| Formula | Space group | Theory | Shear modulus [GPa] | Young modulus [GPa] |
|---|---|---|---|---|
| La2MoO6 | P-3m1 | r²SCAN | 57 | 153 |
| HfCo₂Be | Fm-3m | r²SCAN | 67 | 172 |
| NbMn2C2 | R-3m | r²SCAN | 124 | 307 |
| Na₂HgGe | Cmcm | r2SCAN+rVV10 | 15 | 39 |
| RhPdZn₂ | P4/mmm | r²SCAN | 76 | 199 |
| Mn₄Co₈Ge₃P | Pm-3m | r²SCAN | 89 | 230 |
| FeCo₃N | Pm-3m | r²SCAN | 113 | 293 |
| MnFeF₆ | P2₁/c | r2SCAN+U | 34 | 70 |
| Hf₃Ni₈Zn₅ | Pm-3m | GGA-PBEsol | 44 | 121 |
| VAsO₄ | I4₁md | r2SCAN+U | 121 | 308 |
| CdMnGeO₄ | Imma | r2SCAN+U+rVV10 | 57 | 152 |
| PbZnO₂(OH)₂ | P2₁/c | r2SCAN+rVV10 | 60 | 156 |
| CoNi₇ | Fm-3m | r²SCAN | 109 | 280 |
| Sc5Ti10N18 | C2/m | r²SCAN | 153 | 368 |
| LiAlCr₄O₆ | C222 | r2SCAN+U | 46 | 124 |
| OsSbTe | P2₁ | r2SCAN+rVV10 | 90 | 221 |
| Be6ZnC2N2 | R-3m | r²SCAN | 127 | 317 |
| LiZnGaN2 | P63mc | r²SCAN | 72 | 174 |
| CoFe3In3SnO12 | Cmc21 | r2SCAN+U | 72 | 189 |
| Re₄OsC | P-6m2 | r²SCAN | 240 | 603 |
| Cr16O23 | C2 | r2SCAN+U | 113 | 289 |
| molybdenum pentoxide | C2/c | r2SCAN+U | 38 | 93 |
| K₄MoO₄ | P-42₁c | r²SCAN | 19 | 50 |
| Sc₆Rh₈Ir₈Ge₇ | Fm-3m | r²SCAN | 70 | 188 |